Calculated properties

At the r2SCAN+rVV10 level, a (010)-oriented surface of wolframite-type scandium niobate shows a semi-local DFT electron affinity (EA) of 3.37 eV and a semilocal ionisation potential IP = E_vac − E_V of 7.37 eV. According to r2SCAN+rVV10, a (001)-oriented surface of SbAsSe3 (Pnma) has a semi-local DFT electron affinity (EA) of 4.50 eV and a semilocal ionisation potential IP = E_vac − E_V of 5.12 eV. At the r2SCAN+rVV10 level, the (0001) surface of In2Ga4O9 (P-3c1) (remark: from the mean of two faces 1.2 eV apart) shows a semi-local DFT electron affinity (EA) of 3.89 eV and a semilocal ionisation potential IP = E_vac − E_V of 6.61 eV. According to DFT (r2SCAN), a (010)-oriented surface of tetraindium tritelluride (In4Te3) (Pnnm) has a semi-local DFT electron affinity (EA) of 4.14 eV and a semilocal ionisation potential IP = E_vac − E_V of 4.60 eV. At the r2SCAN+rVV10 level, a (0001)-oriented surface of WSc6O12 (R-3) shows a semi-local DFT electron affinity (EA) of 3.44 eV and a semilocal ionisation potential IP = E_vac − E_V of 7.06 eV. According to r2SCAN+rVV10, a (100)-oriented surface of SD-Li2PO2N has a semi-local DFT electron affinity (EA) of -1.24 eV and a semilocal ionisation potential IP = E_vac − E_V of 5.29 eV. At the DFT (r2SCAN) level, a (100)-oriented surface of Cd2MgS3 (Cmc21) shows a semi-local DFT electron affinity (EA) of 4.27 eV and a semilocal ionisation potential IP = E_vac − E_V of 6.67 eV. According to r2SCAN+rVV10, a (0001)-oriented surface of beta-zirconium nitride iodide has a semi-local DFT electron affinity (EA) of 4.46 eV and a semilocal ionisation potential IP = E_vac − E_V of 5.39 eV. According to DFT (r2SCAN), a (110)-oriented surface of copper aluminum ditelluride (CuAlTe2) (I-42d) has a semi-local DFT electron affinity (EA) of 3.34 eV and a semilocal ionisation potential IP = E_vac − E_V of 5.00 eV. At the DFT (r2SCAN) level, the (100) surface of HfSiO4 (I41/amd) shows a semi-local DFT electron affinity (EA) of 2.31 eV and a semilocal ionisation potential IP = E_vac − E_V of 8.30 eV. According to DFT (r2SCAN), the (001) surface of Sr3Al2O6 (I4/mmm) has a semi-local DFT electron affinity (EA) of 0.98 eV and a semilocal ionisation potential IP = E_vac − E_V of 3.65 eV. According to r2SCAN+rVV10, a (010)-oriented surface of Tl2TeS3 (Pnma) has a semi-local DFT electron affinity (EA) of 3.42 eV and a semilocal ionisation potential IP = E_vac − E_V of 4.78 eV. According to r2SCAN+rVV10, a (110)-oriented surface of WCaSr2O6 (I4/m) (remark: from the mean of two faces 0.9 eV apart; about 1.2 eV more on a face of like energy; the crystal distorts in a learned potential) has a semi-local DFT electron affinity (EA) of 2.14 eV and a semilocal ionisation potential IP = E_vac − E_V of 5.64 eV. According to r2SCAN+rVV10, the (100) surface of Cu2CdSiTe2S2 (C2) has a semi-local DFT electron affinity (EA) of 3.66 eV and a semilocal ionisation potential IP = E_vac − E_V of 4.66 eV.